DFT results

DFT-LDA predicts that a neutral thallium self-interstitial in TlMnAlF<sub>6</sub> (P312, no. 149) (27-atom supercell, elemental reference states) (remark: doubtful: it includes the strain energy of another functional's geometry) has an energy of formation of 1.72 eV.
MACE-MPA-0 (machine-learned potential) gives a neutral iodine vacancy defect (site 1 of 2) in Cs<sub>2</sub>NbClI<sub>5</sub> (I4mm, no. 107) (36-atom supercell, elemental reference states) an energy of formation of 1.21 eV.
HSE gives a neutral fluorine vacancy defect in cubic potassium trifluorocuprate(II) (40-atom supercell, elemental reference states) (remark: doubtful: it includes the strain energy of another functional's geometry) an energy of formation of 1.54 eV.
optB88-vdW gives a neutral gallium vacancy defect (site 1 of 3) in Cu<sub>4</sub>Ga<sub>3</sub>AlO<sub>8</sub> (P2/m, no. 10) (32-atom supercell, elemental reference states) (remark: doubtful: it includes the strain energy of another functional's geometry) an energy of formation of 6.78 eV.
BEEF-vdW predicts that a neutral mercury vacancy defect (site 1 of 4) in CdHg<sub>4</sub>S<sub>2</sub>Se<sub>3</sub> (Imm2, no. 44) (30-atom supercell, elemental reference states) (remark: doubtful: it includes the strain energy of another functional's geometry) has an energy of formation of 1.64 eV.
MS1 gives a neutral selenium self-interstitial in PdTeSe (P2<sub>1</sub>/m, no. 11) (48-atom supercell, elemental reference states) (remark: doubtful: it includes the strain energy of another functional's geometry) an energy of formation of 2.41 eV.
GGA-PBEsol gives a neutral scandium vacancy defect in Sc<sub>2</sub>NO (R-3m, no. 166) (28-atom supercell, elemental reference states) an energy of formation of 2.87 eV.
SCAN gives a neutral bismuth vacancy defect in Ti<sub>6</sub>InBi (Amm2, no. 38) (32-atom supercell, elemental reference states) (remark: doubtful: it includes the strain energy of another functional's geometry) an energy of formation of 3.88 eV.
r²SCAN gives a neutral strontium vacancy defect in Sr<sub>2</sub>Ag<sub>2</sub>ZrS<sub>5</sub> (C2/m, no. 12) (30-atom supercell, elemental reference states) an energy of formation of 6.21 eV.
GGA-PBEsol predicts that a neutral oxygen vacancy defect (site 1 of 4) in V<sub>3</sub>NiO<sub>8</sub> (C2, no. 5) (24-atom supercell, elemental reference states) has an energy of formation of 5.03 eV.
r2SCAN-L gives a neutral Mo-on-Hf antisite in HfMoSb (I4/mmm) (30-atom cell, from the pure elements) (remark: doubtful: it includes the strain energy of another functional's geometry) an energy of formation of 1.98 eV.
DFT-LDA gives a neutral C interstitial in CuAl7 (P1) (32-atom cell, Cu-rich) (remark: doubtful: it includes the strain energy of another functional's geometry) an energy of formation of 1.32 eV.
PET-MAD-S 1.6 (machine-learned potential) predicts that neutral titanium on the tantalum site (site 2 of 3) in Ta<sub>2</sub>TiC<sub>3</sub> (Pmmm, no. 47) (48-atom supercell, elemental reference states) has an energy of formation of -0.69 eV.
r2SCAN+SOC gives a neutral copper vacancy defect (next to 5 Cu and 7 Pt) in Pt<sub>2</sub>Cu (P3m1, no. 156) (36-site supercell, μ_Pt at the Pt-rich limit) (remark: doubtful: it includes the strain energy of another functional's geometry) an energy of formation of 0.84 eV.
r2SCAN+rVV10 gives a neutral aluminum self-interstitial in Ir<sub>2</sub>CoAl<sub>4</sub> (R-3m, no. 166) (28-atom supercell, elemental reference states) an energy of formation of -0.43 eV.
HSE gives a neutral tellurium vacancy defect (next to 1 Sc, 3 Tl and 2 Y) in YScTl<sub>2</sub>Te<sub>4</sub> (P2/m, no. 10) (32-atom supercell, elemental reference states) (remark: doubtful: it includes the strain energy of another functional's geometry) an energy of formation of 3.50 eV.
GGA-PBEsol predicts that a neutral Se antisite on the Sn site in Ag₂CuSnSe₄ (I-42m, #121) (32-atom host supercell, chemical potentials taken from the elemental phases) has an energy of formation of 2.00 eV.
PET-MAD-S 1.6 (machine-learned potential) gives a neutral S vacancy in a sheet of HfSn2S2Se4 (27-atom cell, from the pure elements) an energy of formation of 1.53 eV.
r²SCAN gives neutral indium on the lanthanum site (10-fold site) in La<sub>3</sub>In<sub>4</sub>Ge (I4/mcm, no. 140) (32-atom supercell, elemental reference states) an energy of formation of 2.72 eV.
DFT-LDA predicts that a neutral oxygen vacancy defect (site 1 of 2) in CsCo<sub>3</sub>O<sub>6</sub> (C2/m, no. 12) (30-atom supercell, elemental reference states) (remark: doubtful: it includes the strain energy of another functional's geometry) has an energy of formation of 3.30 eV.
HSE06+D3(BJ) gives a neutral sulfur vacancy defect (next to 6 Sr) in Sr<sub>3</sub>Bi<sub>2</sub>S<sub>4</sub>Te<sub>2</sub> (R-3m, no. 166) (33-atom supercell, elemental reference states) (remark: doubtful: it includes the strain energy of another functional's geometry) an energy of formation of 5.58 eV.
HSE06+D3(BJ) gives a neutral I vacancy (site 1 of 3) in Y2H2BrI3 (P3m1) (32-atom cell, from the pure elements) (remark: doubtful: it includes the strain energy of another functional's geometry) an energy of formation of 3.94 eV.
PET-OMAD-S (machine-learned potential) gives neutral rhodium on the calcium site in Ca<sub>2</sub>Rh<sub>6</sub>B (Fm-3m, no. 225) (36-atom supercell, elemental reference states) an energy of formation of 1.36 eV.
r2SCAN+rVV10 predicts that a neutral tantalum vacancy defect in Mg<sub>2</sub>FeTaO<sub>6</sub> (R3, no. 146) (40-atom supercell, elemental reference states) (remark: not the ground state) has an energy of formation of 13.56 eV.